Calculated properties

[HSE06 on r²SCAN geometries] low-density amorphous InGaZnO4 (4.75 g/cm³), Ga atom (bonded to 4 O; 2.95 Å from the defect) at interstitial H (charge -1; as a hydroxyl; nearest metals Zn at 2.6 Å, In at 2.7 Å, Ga at 2.7 Å, Zn at 2.8 Å and Ga at 2.9 Å) (remark: such values missed their lab check; a learned potential made the glass; metals trap two of the electrons, and in HSE06 such forms are almost never as stable as charge +1; includes a lasting rearrangement of the glass; the sign means little, as η is near 1): ⁷¹Ga quadrupole coupling constant (C_Q) = -22.7 MHz